* ScHfPt [Pnma], neutral Pt vacancy, 24-atom cell: SG4 mean density of states in a window of roughly ±0.4 eV centred on EF 0.784 states/eV per atom
* NiAs-type AlP [P63/mmc], substitutional Ge on the Al site, 1 in 36: optB88-vdW (remark: doubtful) mean density of states in a window of roughly ±0.4 eV centred on EF 0.200 states/eV per atom
* intermetallic Nb3Au2 [I4/mmm], substitutional Cu on the Au site, 1 in 10: DFT-HSE06 mean density of states in a window of roughly ±0.4 eV centred on EF 0.489 states/eV per atom
* CuGe [P63/mmc]: DFT (LDA) mean density of states in a window of roughly ±0.4 eV centred on EF 0.328 states/eV per atom
* silver oxide AgO [P42/mmc]: DFT-HSE06 mean density of states in a window of roughly ±0.4 eV centred on EF 0.331 states/eV per atom, arithmetic mean of the Voigt and Reuss shear moduli 7.97 GPa, Hill-averaged Young's modulus 23.37 GPa, elastic stiffness c11 116.7 GPa, elastic stiffness c12 108.6 GPa, elastic stiffness c13 106.7 GPa
* vanadium molybdenum nitride V3Mo5N8 [P2/m], neutral vanadium antisite on the Mo site (site 1 of 4), 32-atom cell: BLYP mean density of states in a window of roughly ±0.4 eV centred on EF 0.352 states/eV per atom
* intermetallic Ca4AuAg2In [R-3m]: r2SCAN+SOC mean density of states in a window of roughly ±0.4 eV centred on EF 0.536 states/eV per atom
* intermetallic RhPtNiAl3 [P4mm]: DFT-r2SCAN mean density of states in a window of roughly ±0.4 eV centred on EF 0.368 states/eV per atom